{"formula": "TlBiI4", "sg": "Cmmm", "xc": "revPBE+D3(BJ)", "hole conductivity effective mass (directional harmonic mean) [m_e]": 0.441}
{"formula": "ReMo2WS8", "case": "freestanding sheet, biaxial in-plane strain ε = +1.2%", "xc": "GGA-PBE", "mean distance to the closest neighbouring atom [Å]": 2.404, "distance between the outermost atomic planes [Å]": 3.105, "minimum distance from Mo to its nearest neighbors [Å]": 2.404, "longest center-to-vertex distance in the Mo coordination polyhedron [Å]": 2.472}